HSE06@PBE run on ordered Sn0.5Ge0.5S0.5Te0.5(11-20) [R3m], thickness t = 6.2 Å finished: E_vac − E_VBM = 4.72 eV